GGA-PBEsol predicts that Rh<sub>4</sub>Zr<sub>4</sub>Sb<sub>3</sub>As in P-43m has a hole mass (harmonic mean over directions) of 0.419 m_e, a shear modulus (Hill average) of 67.36 GPa, a Young's modulus (Hill average) of 176.4 GPa, an elastic constant C11 of 237.3 GPa and an elastic constant C12 of 112.3 GPa.

TM gives BiInLi<sub>2</sub>Br<sub>6</sub> in R-3 a hole mass (harmonic mean over directions) of 0.569 m_e.

mTASK gives Ar in Fm-3m (at 4 GPa) (remark: doubtful) a hole mass (harmonic mean over directions) of 2.071 m_e.

GGA-PBEsol gives ZnGeO<sub>3</sub> ilmenite (shear strain of +1.5% between the [1-100] and [0001] directions) (remark: doubtful) a hole mass (harmonic mean over directions) of 2.155 m_e.

MS0 gives wurtzite MgTe in P63mc a hole mass (harmonic mean over directions) of 0.522 m_e.

TASK predicts that CaSb2O4 in I4/mmm has a hole mass (harmonic mean over directions) of 1.943 m_e.

r²SCAN gives ZrO<sub>2</sub> in P4<sub>2</sub>/nmc (shear strain of +2.25% between the [100] and [001] directions) (remark: doubtful) a hole mass (harmonic mean over directions) of 1.539 m_e.

mBJ predicts that InLaRb<sub>2</sub>O<sub>4</sub> in P2/m has a hole mass (harmonic mean over directions) of 1.786 m_e.